optB88-vdW//rev-vdW-DF2 run on CH₂N(a) → CH₂(a) + N(a) on Al₃Sc(111)-Al/Sc (remark: not checked against measurements) finished: reaction energy with each species adsorbed separately = -0.86 eV
r²SCAN+rVV10 run on polar orthorhombic (Pca21) HfO2 with Nd on 6.25% of the cation sites and compensating vacancies on 1.56% of the O sites, stress-free, one quasi-random Hf30Nd2O63 cell, single domain, axis 1 the long one and 3 along the polarization as counted from fluorite (remark: not checked against measurements) finished: stiffness tensor element c11 = 375 GPa, stiffness tensor element c22 = 384 GPa, stiffness tensor element c33 = 380 GPa, stiffness tensor element c23 = 127 GPa, stiffness tensor element c13 = 114 GPa, stiffness tensor element c12 = 146 GPa
HSE run on indium gallium zinc oxide [P2/m], Hᵢ–Li_Zn, cation-ordered phase, lowest-total-energy configuration at each defect charge (remark: the supercell may bias an open shell's anisotropy; not checked against measurements) finished: Fermi level above EV at which the stable charge state changes between +1 and 0, for a hydrostatic volume change of -1.5% = 0.134 eV, Fermi level above EV at which the stable charge state changes between +1 and 0, for a hydrostatic volume change of +1.5% = 0.239 eV, CTL (+1/0) referenced to the valence band edge, -2% in-plane biaxial strain on (001) = 0.234 eV, CTL (+1/0) referenced to the valence band edge, +2% in-plane biaxial strain on (001) = 0.125 eV, ε(+1/0) − E_VBM under [100] uniaxial stress at -1% strain = 0.196 eV, ε(+1/0) − E_VBM under [100] uniaxial stress at +1% strain = 0.177 eV
ωB97M-V/SMD//B3LYP-D4 run on second intermediate in the cleavage of the Si–Ge bond of the SiGe cluster model SiH₂(GeH₃)-GeH₃ by NH₂O⁻ in aqueous solution, 3 further explicit waters, etchant at 1 mol/L, associative path; at this point: with the bond broken and a new group on the center finished: Si-Ge WBO (bond to leaving group) = 0.15, IAO atomic charge at the Si centre = 0.82 e, leaving-germanium IAO charge = -0.36 e, new-bond Si–O Wiberg index = 0.65
r²SCAN+rVV10 run on In_Li defect at the (112̄0) 180° domain wall in R3c LiNbO₃, Y domain wall, defect in charge state +2 at fractional (0.25, 0.25, 0.25) of the non-polar rhombohedral parent cell, 82 Å² of wall area per defect (remark: not checked against measurements; uncorrected for its images' field, which can attract the wall) finished: barrier to the wall stepping through the defect in the more favorable direction = 0.415 eV, energy barrier for the DW to step through the point defect, hard direction of motion = 0.426 eV, overall activation energy for the domain wall to cross the defect, easier direction = 0.540 eV, overall DW propagation barrier across the defect site (harder direction) = 0.544 eV
rev-vdW-DF2//r²SCAN+rVV10 run on bare NiSi(010), in the setting Pnma, whose b is the shortest axis, reaction BuSH → C4H9S* + H* (by C-H scission; BuSH = butanethiol), 1.13 nm² cell (remark: not checked against measurements; the slab has a lower form) finished: ΔE, separated reactants → adsorbed products = -0.22 eV
BEEF-vdW on rescaled rev-vdW-DF2 geometries run on outward diffusion of F at the Al-terminated γ-TiAl(110) surface, indices of the four-atom cell, 1.5 F atoms/nm², from its most stable site 2.15 to 5 Å deep to that up to 2.15 Å deep (remark: not checked against measurements) finished: overall barrier height excluding zero-point energy = 0.33 eV
ωB97M-V/C-PCM//B3LYP-D4 run on the aqueous cleavage of the Si-O bond of Si(OPO(OH)2)(OSiH3)2-OSiH3 (a cluster model of SiO2) by OH⁻, 3 further explicit waters, etchant at 1 mol/L, associative path (remark: this method missed its lab check; the change with temperature is unreliable) finished: log10 k (Eyring, per bond, k in s⁻¹, 80 °C, 1 M etchant) = 6.7
a collision-limit estimate on ωB97M(2)//PBE0-D3(BJ) run on gas-phase reaction Ir(acac)(CO)2 → Ir(CO)2 + acac, acac: acetylacetonato (remark: not checked against measurements; spin-orbit coupling is treated only roughly) finished: log10 of the upper limit to the high-pressure-limit rate constant (s⁻¹) at 200 °C = -29.7, log10 of the upper limit to the high-pressure-limit rate constant (s⁻¹) at 300 °C = -20.9, log10 of the upper limit to the high-pressure-limit rate constant (s⁻¹) at 400 °C = -14.8
r²SCAN ΔSCF on r²SCAN+rVV10 geometries run on clean Mo(110) surface, N atom (bonded to H and 2 C, and to Mo of the surface) of intact adsorbed pyrrole, at a coverage of 0.89/nm² (remark: not checked against measurements) finished: core-level N 1s binding-energy shift (relative to N bonded to H and 2 C in gaseous pyrrole, after adding the adsorbate-free surface's work function) = -1.76 eV, initial-state part of the N 1s shift (relative to N bonded to H and 2 C in gaseous pyrrole, after adding the adsorbate-free surface's work function) = 1.25 eV, final-state (screening) part of the N 1s shift (relative to N bonded to H and 2 C in gaseous pyrrole, after adding the adsorbate-free surface's work function) = -3.01 eV
PBEsol on rescaled r²SCAN geometries run on platinum monosilicide [Pnma], self-supporting film (orientation (010), thickness 1.08 nm), number of atomic layers N = 6 (remark: not checked against measurements) finished: energy ΔE above the bulk crystalline phase (T = 0 K) = 0.292 eV atom⁻¹, excess energy per unit nominal surface area at 0 K = 1.70 J/m²
r²SCAN run on amorphous indium gallium zinc oxide with an atomic ratio of In:Ga:Zn = 4:2:3, In atom (bonded to 6 O; 3.33 Å from the defect) at an O vacancy holding one H (charge +1; as H on metal; the missing O was bonded to 2 In and 2 Ga; nearest metals Ga at 1.8 Å, Ga at 2.1 Å, In at 2.5 Å, In at 2.5 Å and Zn at 3.2 Å) (remark: such values missed their lab check, which had only other elements; a learned potential made the glass) finished: quadrupole coupling constant C_Q of ¹¹⁵In = -262 MHz, quadrupolar asymmetry parameter ηQ = 0.39
B3LYP-D4/C-PCM with no outer waters run on [Ce(OH)₂(H₂O)₅]+ (solvent: water), distorted capped trigonal prismatic, doublet finished: r(O–H) for the most positive H = 0.970 Å, zero point energy EZP = 362.2 kJ mol⁻¹, coordination number of cerium = 7
ωB97X-D3(BJ) run on gaseous ReO2(OH)⁺, doublet, cation of: hydroxodioxorhenium finished: shortest centre–ligand Re–O bond distance = 1.657 Å, longest centre–ligand distance r_max(Re–O) = 1.796 Å, minimum O-Re-O angle = 110 degrees, max. bond angle O-Re-O = 120 degrees
LAK on r²SCAN geometries run on amorphous indium gallium zinc oxide with an atomic ratio of In:Ga:Zn = 3:1:2, O atom (bonded to 2 In and 1 Ga; 3.07 Å from the defect) at interstitial H (charge -1; as a hydroxyl; nearest metals In at 2.6 Å, In at 2.7 Å, In at 3.0 Å, In at 3.0 Å and In at 3.1 Å) (remark: such values missed their lab check; a learned potential made the glass; the structure isn't a minimum in HSE06; it may ionize in a larger cell; metals trap two of the electrons, and in HSE06 such forms are almost never as stable as charge +1; includes a lasting rearrangement of the glass) finished: electric quadrupole coupling constant C_Q of the O-17 nucleus = 5.59 MHz
HSE06-D3(BJ)//r²SCAN+rVV10 run on amorphous Al₂O₃ surface bearing 7.2 OH groups per nm², reaction O-H* + MoCl5 → O-MoCl4* + HCl at a full inhibitor layer of HCOOH (bound by HCOOH + OH* → CHO2* + H2O; 4.5 per nm²), A = 1.11 nm² per cell (remark: not checked against measurements; one patch of a glass that a learned potential made; other bonds change too; the slab has a lower form) finished: ΔE, separated reactants → adsorbed products = -0.37 eV, ΔE_rxn (separated reactants → separated products) = 0.02 eV
ωB97X-D3(BJ) run on gaseous GeMe3Cl⁺, doublet, cation of: chlorotrimethylgermane finished: shortest centre–ligand Ge–C bond distance = 1.915 Å, longest centre–ligand distance r_max(Ge–C) = 2.296 Å, internuclear separation R(Ge–Cl) = 2.097 Å, minimum C-Ge-C angle = 100 degrees, max. bond angle C-Ge-C = 126 degrees, smallest ∠(C–Ge–Cl) = 97 degrees
ωB97M-V//ωB97X-D3(BJ) run on gaseous GeH(OH), name: hydrido(hydroxo)germanium finished: 2S+1 (ground state) = 1
HSE06 on r²SCAN geometries run on amorphous indium gallium zinc oxide with an atomic ratio of In:Ga:Zn = 1:2:1, O atom (bonded to 1 In and 2 Ga; to 2 In and 2 Ga without the defect; 2.70 Å from the defect) at interstitial H (charge -1; as a hydroxyl; nearest metals Ga at 2.3 Å, In at 2.5 Å, Ga at 2.6 Å, In at 2.8 Å and Ga at 2.9 Å) (remark: such values missed their lab check; a learned potential made the glass; it may ionize in a larger cell; metals trap two of the electrons, and in HSE06 such forms are almost never as stable as charge +1; includes a lasting rearrangement of the glass) finished: electric quadrupole coupling constant C_Q of the O-17 nucleus = 5.38 MHz
r²SCAN ΔSCF on r²SCAN+rVV10 geometries run on amorphous SiO₂ bearing 4.1 OH groups per square nanometer, C atom (in C6H16NSi; bonded to 3 H and C; one of 4 alike) of reacted SiH3(NiPr2) (split into C6H16NSi (on O) and H (on Si)), at a coverage of 0.69/nm² (remark: its lab check passed, but had no case like this; one small patch, and a learned potential made the glass; the surface is metastable, as it has a lower form; other products may be lower) finished: C 1s core-level binding energy (CLBE, from the surface's pre-adsorption vacuum level, aligned to one measured peak) = 290.14 eV
RPBE//r²SCAN+rVV10 run on hydroxylated m-HfO₂(1̄11) with 2.3 terminal and 2.3 bridging OH groups per nm², reaction O-H* + (O)2Hf(NMe2)2* → (O)3Hf(NMe2)* + HNMe2 (later ligand exchange; following O-H* + Hf(NMe2)4 → O-Hf(NMe2)3* + HNMe2 and then O-H* + O-Hf(NMe2)3* → (O)2Hf(NMe2)2* + HNMe2; the grafted Hf is bonded to four O of the surface), A = 1.31 nm² per surface cell (remark: r2SCAN+rVV10 missed its lab check on barriers; may be largely strain) finished: E_act, measured from the start of the reaction coordinate = 0.82 eV, reverse barrier height with respect to the products in their adsorbed state = 0.54 eV, overall kinetic barrier for reaction and desorption (largest cumulative climb between any state and a later one) = 1.29 eV
transition-state theory on rev-vdW-DF2//r²SCAN+rVV10 run on clean TiN(100) surface, reaction [C4H9S]* + HfCl4 → Cl* + [C4H9S]HfCl3 at a full inhibitor layer of butanethiol (bound by BuSH → C4H9S* + ½ H2; 5.6 per nm²), 1.78 nm² surface unit cell, gas-phase pressure of 10 Pa (remark: not checked against measurements; from a constrained structure, not a true saddle; the reference layer relaxed to a lower form; the top may be a constrained point on the way into the layer; with estimated vibrations) finished: log k (base 10, k in s⁻¹) for the surface reaction from the adsorbed state at 250 °C = -15.7
rev-vdW-DF2//r²SCAN+rVV10 run on atomic F adsorbed on GaN(10-10), with one F on each top Ga and one H on each top N, surface coverage 1.01 /nm² (remark: not checked against measurements; the program warned about an electronic state; a self-trapped state could be lower; the gap nearly closes, so it's sensitive to the cell and method) finished: adsorption energy, defined as E(adsorbate/surface) − E(surface) − E(free adsorbate) = -1.86 eV, adsorption energy referenced to half a gas-phase F₂ molecule = -0.68 eV
B2GP-PLYP-D3(BJ)//ωB97X-D3(BJ) run on the gas-phase dissociative electron attachment e⁻ + CH3C≡CH → CH2C≡CH⁻ + H, parent molecule: propyne (remark: not checked against measurements) finished: thermochemical threshold at 0 K = 2.95 eV
r²SCAN run on the Σ9 (111)/(-1-15)[1-10] asymmetric tilt grain boundary in fcc Ag (remark: not checked against measurements; may depend on the cell's size) finished: work of separation of the interface = 1.60 J/m²
DLPNO-CCSD(T)/CBS//B3LYP-D4 plus ωB97M-V/SMD solvation run on Si–Si oxidation by ClO⁻(aq) in silicon modeled as the Si(OH)₃-SiH₃ cluster, 3 additional explicit water molecules, 1 M etchant, single-step oxidation (remark: this method missed its lab check; the change with temperature is unreliable) finished: log10 k (Eyring, per bond, k in s⁻¹, 80 °C, 1 M etchant) = 5.3
scalar-relativistic LDA run on Be + Ir system (two neutral atoms in free space), lowest state found, classical two-body scattering using the repulsive portion of V(R), COM collision energy (remark: not checked against measurements) finished: momentum-transfer cross section at 100 eV = 2.30 Å², momentum-transfer cross section at 300 eV = 1.33 Å², momentum-transfer cross section at 1000 eV = 0.634 Å², momentum-transfer cross section at 3000 eV = 0.282 Å²
r²SCAN+rVV10 run on clean Ru(0001) surface, etch step HF(g) → F (on 3 Ru) + H (on 3 Ru) (HF breaking its H-F bond), surface area of 1.01 nm² per cell (remark: not checked against measurements) finished: adsorption energy of the unreacted molecule (negative = exothermic) = -0.33 eV, reaction energy from the separated reactants to the product = -1.17 eV
transition-state theory on r²SCAN+rVV10 run on hydroxylated rutile SnO2(110), with 4.7 terminal OH and 4.7 bridging OH per nm², reaction OH* + CF3COOH → O2CCF3* + H2O (surface group's replacement), 1.29 nm² cell (remark: not checked against measurements; sensitive to the slab's thickness) finished: log₁₀ of the first-order rate constant for reaction from the adsorbed state, in s⁻¹, at 300 °C = 4.3, log₁₀ of the first-order rate constant for reaction from the adsorbed state, in s⁻¹, at 400 °C = 5.5
r²SCAN on r²SCAN+rVV10 geometries run on (111) surface of iridium with 25% of its fcc hollows occupied by oxygen in a 2×2 superstructure, C atom (bonded to 3 H and N; one of 8 alike) of intact adsorbed Sn(NMe2)4, at a coverage of 0.98/nm² (remark: partly dissociated, with a bond stretched by over 18%) finished: C Bader charge (ground state) = 0.30 e, final-state Bader charge of C, including the core-hole charge = -0.82 e, screening electrons gained by the adsorbate with the core hole (Bader count, which overstates charge transfer) = 0.57, highest minus lowest initial-state C 1s core-level shift (CLS) among like atoms = 0.23 eV
HSE run on hafnium(IV) silicate [I4₁/amd], Si_Hf defect, charge -1, spin 1/2, about C1 symmetry, nucleus: O with 1 Si at 1.60 Å and 1 Hf at 2.15 Å, 2.41 Å from the atom with the most spin finished: principal component of A(¹⁷O) with the smallest absolute value = -84.6 MHz, ¹⁷O A-tensor eigenvalue of intermediate magnitude = -84.8 MHz, principal component of A(¹⁷O) with the largest absolute value = -108 MHz, core-polarization contribution to the ¹⁷O isotropic hyperfine coupling constant = 5.00 MHz
r²SCAN run on beta-Ga2O3 [C2/m], Ag on Ga's site, on the Ga site with 6 O neighbours at a mean 2.00 Å, net spin 1 μB at charge -1 and 0 μB at charge -2 (remark: this method missed its lab check) finished: E(1-/2-) - E_VBM = 2.69 eV, E_CBM - E(1-/2-) = 0.33 eV